Calculated properties

When hexagonal La2AuCuGe2 (space group #187) is calculated with HISS+SOC, the DOS near EF (about ±0.2 eV) is 0.260 states/eV per atom. When ω-Zr (space group #191) is calculated with HSE06, the DOS near EF (about ±0.2 eV) is 0.616 states/eV per atom and the mean carrier speed at the Fermi energy is 3.651 10⁵ m/s. When tetragonal GaAlNSb (space group #115) is calculated with optB88-vdW, the DOS near EF (about ±0.2 eV) is 0.336 states/eV per atom. We ran LDA on CaScSe2 (space group P4/mmm) (on the lattice of CaYSe2) and found that its DOS near EF (about ±0.2 eV) is 0.439 states/eV per atom and its mean carrier speed at the Fermi energy is 5.341 10⁵ m/s. When trigonal MoV2S4Se2 (space group #164) is calculated with r2SCAN+rVV10, the DOS near EF (about ±0.2 eV) is 0.492 states/eV per atom, the spin polarisation near the Fermi level is 58.01 % and the maximum local spin moment is 1.168 μ_B. We ran rMS-RPBEl on tetragonal LaCuAl2Ga (space group #107) (-3% biaxial strain in the (001) plane) and found that its DOS near EF (about ±0.2 eV) is 0.252 states/eV per atom, its strain energy per atom is 14.67 meV per atom and its avg. in-plane stress (+ = tension) is -4.159 GPa. We ran r2SCAN on CrNi2Pd (space group P4/mmm) and found that its DOS near EF (about ±0.2 eV) is 1.120 states/eV per atom, its mean carrier speed at the Fermi energy is 2.284 10⁵ m/s, its spin polarisation near the Fermi level is 88.46 % and its maximum local spin moment is 3.027 μ_B. We ran HSE06 on HfTaNbC3 (space group I4mm) and found that its DOS near EF (about ±0.2 eV) is 0.262 states/eV per atom. We ran LDA on Sr3CuAg2As3 (space group R32) and found that its DOS near EF (about ±0.2 eV) is 0.208 states/eV per atom. When tetragonal WAgGa (space group #129) is calculated with AM05, the DOS near EF (about ±0.2 eV) is 0.300 states/eV per atom. When hexagonal Sc2TeS (space group #194) (-2.4% biaxial strain in the (0001) plane) is calculated with LDA, the DOS near EF (about ±0.2 eV) is 0.269 states/eV per atom, the strain energy per atom is 11.98 meV per atom and the avg. in-plane stress (+ = tension) is -3.948 GPa. When orthorhombic Ti3NiPd2Ge3 (space group #38) (+3% uniaxial strain along [100]) is calculated with r2SCAN+SOC, the DOS near EF (about ±0.2 eV) is 0.541 states/eV per atom, the strain energy per atom is 6.074 meV per atom and the uniaxial stress σ (positive in tension) is 4.494 GPa.